Formula & Space group & Case & Functional & Remark & Result \\
\hline
interstitial O near the interface of amorphous Al2O3 on amorphous SiO2 & - & 5.6 Å into the amorphous SiO2 from interface 1, bonded to 1 O + 1 Si at charge +1, bonded to 2 Si at charge -2 & hybrid DFT (HSE06) & one site in one model & net spin moment (charge state +1) 1 μB; length of the O atom's shortest bond, to O (charge state +1) 1.308 Å; intrinsic atomic orbital (IAO) charge of the O atom (charge state +1) -0.17 e; largest Hirshfeld spin of one atom, on O (charge state +1) 0.47 μB \\
diamond(100)-(2×1), with one H on each dimer atom, after adsorbing 2.0 HF per nm² & - & 1.01 nm² cell & RPBE//r2SCAN+rVV10 & a rebuilt layer, which a real surface needn't reach; r2SCAN+rVV10 missed its lab check on level shifts & shift of the vacuum level from the unmodified surface (against the potential deep in the slab) 0.73 eV \\
amorphous 3:1:1 indium-gallium-zinc oxide & - & In atom (bonded to 5 O at 2.08 to 2.29 Å), defect-free, quenched sample 6 & DFT (r2SCAN) & such values missed their lab check, which had only other elements; a learned potential made the glass & quadrupole coupling C_Q of ¹¹⁵In -199 MHz; field-gradient asymmetry η 0.65 \\
cubic zirconium carbide & Fm-3m, cubic & Sn impurity, rich limits set by the pure elements or spontaneous vacancies, ignoring other compounds & DFT (r2SCAN) & this method missed its lab check; this route is in doubt & equilibrium activation energy of diffusion by Zr vacancies, from its most stable site (Zr-rich) 10.67 eV; equilibrium activation energy of diffusion by Zr vacancies, from its most stable site (C-rich) 9.39 eV \\
orthorhombic Hf0.5Zr0.5O2 capacitor with TiN(111) electrodes and an excess of 5.6 oxygen atoms per nm² & - & O atom (bonded to 2 Ti at 2.02 Å and 2 Zr at 2.08 to 2.80 Å; 2.3 Å from the defect's centre; 1.4 Å outside the electrode's outer plane that the polarization points away from) at interstitial F (2.1 Å into the orthorhombic Hf0.5Zr0.5O2 from the electrode's outer plane that the polarization points away from) in a stack & r2SCAN ΔSCF & atoms' shifts narrowly missed their lab check; one small model of the interface; the oxide has a head-to-head domain wall & core-level O 1s binding-energy shift (relative to the same atom without the defect) -0.72 eV \\
B interstitial in a-Ta39Al14N47 & - & relaxed from the largest voids, mean over sites & DFT (r2SCAN) & a learned potential made the glass & Bader charge of B (at the easiest hop's saddle) -0.30 e; Bader volume of B (at the easiest hop's saddle) 9.1 Å³; magnetic moment of B (at the easiest hop's saddle) 0 μB; distance from B to its nearest atom (at the easiest hop's saddle) 1.64 Å \\
wurtzite gallium nitride & - & nitrogen vacancy complexed with a phosphorus dopant on a nitrogen site, net spin 0 μB at charge +3 and 1 μB at charge +2 & HISS & one charge is never the lowest (negative U); such values missed their lab check & emission width at 0 K (electron capture at charge +3) 0.40 eV \\
polar orthorhombic Hf0.75Zr0.25O2 (space group 29) with a cation-site Si fraction of 6.25% & - & stress-free, one quasi-random Hf23Zr7Si2O64 cell, single domain, axis 1 the long one and 3 along the polarization as counted from fluorite & hybrid DFT (HSE06) & not checked against measurements; uncertain, as one strain is very soft & piezoelectric constant d33 -7.7 pm/V; piezoelectric constant d31 -19.8 pm/V; piezoelectric constant d32 2.2 pm/V; piezoelectric constant d15 -47.4 pm/V; piezoelectric constant d24 5.2 pm/V \\
Zr segregated at the Σ9 (114)[1-10] symmetric tilt grain boundary in fcc Cu & - & one solute atom per 1.08 nm² & RPBE & only its sign in r2SCAN was checked against measurements & Rice-Wang change in the work of separation per solute atom (negative if embrittling) (solute at its most stable site on either fracture surface) 0.40 eV \\
reaction Si3H8* → SiH3SiH2* + SiH3* on Ru/Si-terminated CsCl-type RuSi(110) precovered with 6.2 CO per nm² & - & 0.97 nm² cell & harmonic transition-state theory on rev-vdW-DF2 & this method missed its lab check on clean surfaces' barriers; the barrier may be too high, as the path starts above the reactants' lowest state; the saddle has no imaginary mode on a rigid slab; the surface itself rearranges & log10 of the backward rate constant in s⁻¹ (300 °C, per site at unit coverages) -6.4; log10 of the reaction probability per collision from the gas (300 °C, if the layer doesn't block it) -4.7 \\
alpha-quartz silica & - & magnesium dopant on a silicon site complexed with a carbon dopant on a silicon site, in its lowest form at each charge & DD-r2SCAN & the supercell may bias an open shell's anisotropy; not checked against measurements & slope of the formation energy with tensile biaxial strain in the (001) plane (charge -1, Fermi level at the valence band top) -82 meV/%; slope of the formation energy with tensile strain under uniaxial stress along [100] (charge -1, Fermi level at the valence band top, minimum over orientations) -51 meV/%; slope of the formation energy with tensile strain under uniaxial stress along [100] (charge -1, Fermi level at the valence band top, maximum over orientations) -9 meV/% \\
amorphous InGaZnO4 cooled from the melt at 3 K/ps & - & Ga atom (with a share of the trapped electrons; neighbours O at 1.90, 1.98 and 1.98 Å; nearest metal Zn at 2.42 Å; 1.75 Å from the defect) at an O vacancy with one H 2.2 Å away (charge -1; as H on metal; the missing O was bonded to 1 In, 1 Ga and 2 Zn; the metals nearest to the vacant site are Ga at 1.7 Å, Zn at 1.8 Å, Zn at 2.3 Å, In at 2.4 Å and Zn at 2.9 Å) & LAK on r2SCAN geometries & such values missed their lab check; a learned potential made the glass; metals trap two of the electrons, and in HSE06 such forms are almost never as stable as charge +1 & quadrupole coupling C_Q of ⁷¹Ga -34.1 MHz; field-gradient asymmetry η 0.85 \\